AlTaZrC (space group Imm2) / r²SCAN+D3(BJ)-ATM+SOC (remark: doubtful: it includes the strain energy of another functional's geometry) / mixing enthalpy with respect to P63/mmc Ta2AlC and P63/mmc Zr2AlC: -7.092 meV/atom